Calculated properties

crystal  space group  system  method  remark  ΔE_sub [eV]
NbRh  P2/m  Ti substituting for Nb (site 1 of 2), 1 in 12  r2SCAN  doubtful: the cells may differ in a second way, such as a distortion that only some of them made, so their differences needn't come from the stated change  -0.79